compound  space group  case  theory  remark  result
SrCaAg3  Cmcm  (001) surface, 9.3 Å film  HSE06  -  electron work function 3.13 eV
IrGaO4  I41md  C substituting for O (next to 2 Ga and 1 Ir), 3.12% C  HSE06  -  mean density of states in a window of roughly ±0.4 eV centred on E_F 0.143 states/eV per atom
AgAl3Ti2  R-3m  -  rMS-RPBEl  -  mean density of states in a window of roughly ±0.4 eV centred on E_F 0.572 states/eV per atom; spin polarization P close to the Fermi level -32.21 %; maximum spin magnetic moment on a single atom 0.713 μB
Mn4Ti5W  P4/mmm  (1 1 0) surface plane, 4.2 Å thick film  MACE-MPA-0 (machine-learned potential)  -  γ_surf 2.10 J/m²
BiK2S2SbSe2  Cm  -  HSE06  doubtful: it includes the strain energy of another functional's geometry  mixing energy relative to KBiSSe and KSbSSe in the Cm structure 2.957 meV atom⁻¹
La5O12Ta2  C2/m  -  HSE06  -  mean density of states in a window of roughly ±0.4 eV centred on E_F 0.064 states/eV per atom
YbHg3  P63/mmc  (0001) surface, 9.9 Å film  r²SCAN  4f levels left out  calculated energy band gap 0.00 eV
Ca2Ge3O8  C2/m  (1 1 0) surface plane, 5.1 Å thick film  HISS  -  calculated energy band gap 5.78 eV
MoNi7  Amm2  -  r2SCAN+rVV10  -  volume 10.9 Å^3/atom
TiCu7Al5  C2  Zn substituting for Al (next to 6 Cu), 1 in 10  r2SCAN+D3(BJ)-ATM  -  mean density of states in a window of roughly ±0.4 eV centred on E_F 0.349 states/eV per atom
AlCu2InS3Se  P1  -  r²SCAN  -  calculated energy band gap 1.06 eV
AlV3Zr2  R-3m  neutral vanadium on the Al site, supercell size: 24 atoms  PBEsol  -  mean density of states in a window of roughly ±0.4 eV centred on E_F 1.407 states/eV per atom
CdZn2S3  Imm2  (100) surface, 7.7 Å film  HSE06  -  calculated direct gap E_g,dir 3.188 eV
Li2Rb2STe  P4mm  -  PBEsol  -  volume 27.1 Å^3/atom
Cu2O2Se2Sr2Zn  I4/mmm  (1 0 0) surface plane, 4.0 Å thick film  HSE06  -  valence band maximum below the vacuum level 3.65 eV
Cd3Cl3P  Pm  substitutional Zn on the Cd site (Zn_Cd) (site 2 of 3), sublattice concentration 1/12  r²SCAN  -  substitution energy -0.12 eV
3R-silver aluminum oxide  -  substitutional Nb on the Al site (Nb_Al), sublattice concentration 1/13  r²SCAN  -  a-axis lattice constant 2.891 angstrom; cell parameter along the c axis 18.84 angstrom; mean dopant-site bond length (CN = 6) 1.998 angstrom; atomic volume change ΔΩ/Ω_0 3.196 %
Y8SiAs4S3  R-3m  Bi substituting for As (site 1 of 2), 1 in 8  r2SCAN+D3(BJ)  -  substitution energy 1.95 eV
Al2NbPt3  P4/mmm  -  LDA  -  mean density of states in a window of roughly ±0.2 eV centred on E_F 0.503 states/eV per atom
HfInN4Zr4  Cm  -  PBEsol  -  mean density of states in a window of roughly ±0.4 eV centred on E_F 0.529 states/eV per atom; mixing energy relative to InHf5N4 and InZr5N4 in the C2/m structure -4.964 meV atom⁻¹
Al2HfPt4Sc  P-6m2  substitutional Nb on the Hf site (Nb_Hf), sublattice concentration 1/4  PBEsol  doubtful  substitution energy 1.40 eV
Ta3AlC2  P63/mmc  Sc substituting for Ta (3-fold site), 1 in 24  r2SCAN+SOC  -  mean density of states in a window of roughly ±0.4 eV centred on E_F 0.243 states/eV per atom
AuRh2Y4  R-3m  (10-11) surface plane, 4.1 Å thick film  r2SCAN+SOC  doubtful  mean density of states in a window of roughly ±0.2 eV centred on E_F 0.969 states/eV per atom
CuGaO4Pd  Imma  neutral Ga on the Cu site (Ga_Cu), supercell size: 28 atoms  PBEsol0  doubtful: the moment doesn't fit the electron count, so bands are partly filled on this k-mesh  calculated HOMO-LUMO gap 0.000 eV; net magnetic moment of the simulation cell (spin only) 1.75 μB; maximum spin magnetic moment on a single atom 0.568 μB